Computed values

Formula  Space group  Theory  Enthalpy of formation [eV per atom]
NaRbK2OI2  I4mm  SevenNet-l3i5 (machine-learned potential)  -1.36